[PBEsol on r2SCAN+rVV10 geometries] free-standing Hf0.5Zr0.5O2 slab (parent phase: tetragonal P42/nmc, orientation: (110), cation layers: 5), indexed on a 3.6 × 3.6 × 5.2 Å cell, Hf and Zr in alternate planes, bare (remark: not checked against measurements; the film left that phase as it relaxed, and what it became depends on the search): surface excess energy per unit area relative to the parent crystal, averaged over both sides = 1.278 J m⁻², E_rel (reference: bulk monoclinic P21/c) = 525.1 meV per cation, magnitude of the vacuum-level step across the film = 0.08 eV
[PBEsol on r2SCAN+rVV10 geometries] a free-standing (111) film of 5 cation layers cut from polar orthorhombic (Pca21) ZrO2, polar axis c, with 1 × (O replaced by 2 Cl) on each face per 46 Å² cell (remark: not checked against measurements; includes the effect of the field from its faces' net charge; it may have no barrier to the lower form; only metastable): area-normalized excess energy ΔE/2A (average of both faces, relative to the crystal and free HCl and H2O at 0 K) = 0.702 J m⁻², formation energy relative to bulk monoclinic P21/c and gas-phase HCl and H2O at 0 K = 252.8 meV per cation, formation energy of the Cl-substituted slab from the clean slab and HCl with loss of H2O, per O replaced by 2 Cl (negative if favourable) = -1.683 eV
[r2SCAN+rVV10] a free-standing (011) film of 7 cation layers cut from polar orthorhombic (Pca21) HfO2, polar axis c, bare (remark: not checked against measurements; includes the effect of the field from its faces' net charge; it may have no barrier to the lower form; only metastable): surface excess energy per unit area relative to the parent crystal, averaged over both sides = 2.172 J m⁻², E_rel (reference: bulk monoclinic P21/c) = 764.1 meV per cation, E − E_min (E_min: lowest energy found for this film) = 44 meV per cation